{"formula": "otherwise clean (110)-oriented InP surface", "case": "reaction AsH3(g) + Cl* → AsH2* + HCl(g) (exchange with a surface group; the molecule's H atom bonds to the surface group's Cl atom, and the rest of the molecule stays on the surface) at a surface In atom, H adsorbed on a neighbouring P atom, 1.47 nm² slab cell", "xc": "r2SCAN+rVV10", "remark": "the saddle may be that of another motion", "qB(reacting In, TS) [e]": 0.96, "qB(reacting Cl, TS) [e]": -0.30, "qB(reacting As, TS) [e]": 0.17, "qB(reacting H, TS) [e]": 0.33}